Simulation summary

compound & system & method & remark & result \\
\hline
a free-standing (011) film of 8 cation layers cut from polar orthorhombic (Pca21) Hf0.5Zr0.5O2 & polar axis c, Hf and Zr in alternate planes, at -1.5% biaxial strain, with 1 × (OH⁻ added on the positive face and H⁺ added on the negative face) per 36 Å² cell & one-shot HSE06 on r²SCAN+rVV10 orbitals and geometries & not checked against measurements; rough, as the bare film leaves this phase & energy change from the bare film (per pair of charges put on the faces, taking up H2O, negative if favorable) -0.658 eV \\
freestanding (101)-oriented HfO$_2$ thin film 8 cation layers thick, cut from the ferroelectric orthorhombic Pca2_1 phase & polar c axis, -1.5% in-plane biaxial strain, 1 OH⁻ on the P+ face and 1 H⁺ on the P− face per 35 Å² & one-shot HSE06 on r²SCAN+rVV10 orbitals and geometries & not checked against measurements; rough, as the bare film leaves this phase & energy change from the bare film (per pair of charges put on the faces, taking up H2O, negative if favorable) -2.580 eV \\
freestanding (101)-oriented ZrO$_2$ thin film 8 cation layers thick, cut from the ferroelectric orthorhombic Pca2_1 phase & polar axis ∥ c, double-sided H$_2$O adsorption at 2 per 37 Å² per face & LDA on r²SCAN+rVV10 geometries & the same calculation in r2SCAN+rVV10 missed its lab check; includes the effect of the field from its faces' net charge; it may have no barrier to the lower form; only metastable & energy change from the bare film (per H2O taken up, negative if favorable) -1.974 eV \\
a free-standing (0001) film of 3 cation layers cut from wurtzite (P63mc) ZnO & 2×2 cell, with 2 × (F⁻ added on the positive face and H⁺ added on the negative face) per 36 Å² cell & r²SCAN on r²SCAN+rVV10 geometries & not checked against measurements; rough, as the bare film leaves this phase & energy change from the bare film (per pair of charges put on the faces, taking up HF, negative if favorable) -1.611 eV \\